We ran HSE06-D3(BJ)//r²SCAN+rVV10 on the reaction O-H* + SiMe3(NHSiMe3) → O-SiMe2(NHSiMe3)* + CH4 (first ligand exchange) on α-cristobalite SiO2(101) with a single-silanol density of 4.9 nm⁻² (simulation cell of area 1.63 nm²) and found that its lowest unoccupied level of the slab (after the step, with any gaseous product gone, relative to vacuum) is -1.08 eV. When the reaction O-H* + SiH(NMe2)3 → O-SiH(NMe2)2* + HNMe2 (first ligand exchange) on Si(100)-2×1 saturated with coadsorbed OH and H (one pair per dimer, all OH on one side of the row) (simulation cell of area 1.18 nm²) is calculated with r²SCAN+rVV10 (remark: its k-points omit Γ, so the gap may be too wide), the lowest unoccupied level of the slab (after the step, with any gaseous product gone, relative to vacuum) is -2.91 eV. We ran HSE06-D3(BJ)//r²SCAN+rVV10 on the etch step (*N)2(*NH)Si(OH) + HCl(g) → (*N)2(*NH)SiCl + H2O(g) (HCl replacing OH) on NH2/NH-terminated β-Si3N4(0001) (6.0 NH2/nm², 6.0 NH/nm²) (in-plane cell area of 1.50 nm²) and found that its lowest unoccupied level of the slab (after the step, with any gaseous product gone, relative to vacuum) is -0.77 eV. When the reaction CH3* + H* → CH4(g) (recombinative desorption) at the two atoms of one dimer (Ge-CH3 and Ge-H) on otherwise Cl-covered Si(001)-2×1 (2.36 nm² cell) is calculated with r²SCAN+rVV10 (remark: its k-points omit Γ, so the gap may be too wide), the lowest unoccupied level of the slab (after the step, with any gaseous product gone, relative to vacuum) is -4.98 eV. When the etch step (*Ge)2(*GeH)GeF + HF(g) + H2O(g) → (*Ge)(*GeH)GeF2 + *GeH + H2O(g) (HF breaking the Ge-Ge back bond, with H2O as the proton's relay) on Ge(100)-(2×1), with one H on each dimer atom (1.28 nm² cell) is calculated with HSE06-D3(BJ)//r²SCAN+rVV10 (remark: its k-points omit Γ, so the gap may be too wide), the lowest unoccupied level of the slab (after the step, with any gaseous product gone, relative to vacuum) is -3.89 eV. When the reaction SiH3* + H* → SiH2* + H2(g) (elimination from an adsorbed fragment; the group's H leaves with the other site's H, and its Si atom bonds to that site) at two neighbouring top atoms (Si-SiH3 and Si-H) on otherwise H-passivated 4H-SiC (0001) surface (simulation cell of area 0.98 nm²) is calculated with r²SCAN+rVV10 (remark: its k-points omit Γ, so the gap may be too wide), the lowest unoccupied level of the slab (after the step, with any gaseous product gone, relative to vacuum) is -3.05 eV. We ran HSE06-D3(BJ)//r²SCAN+rVV10 on the etch step *Ga + *NH2 + HF(g) → *Ga-F + NH3(g) (HF turning NH2 into NH3; once the site has reacted with 2 HF) on unpassivated GaN(10-10) surface (in-plane cell area of 0.99 nm²) and found that its lowest unoccupied level of the slab (after the step, with any gaseous product gone, relative to vacuum) is -5.53 eV. We ran HSE06-D3(BJ)//r²SCAN+rVV10 on the reaction O-H* + SiMe3(NMe2) → O-SiMe3* + HNMe2 (first ligand exchange) on hydroxylated monoclinic HfO2(-111), with 2.3 terminal OH, 2.3 bridging OH and 2.3 H2O per nm² (simulation cell of area 1.31 nm²) and found that its lowest unoccupied level of the slab (after the step, with any gaseous product gone, relative to vacuum) is -1.22 eV.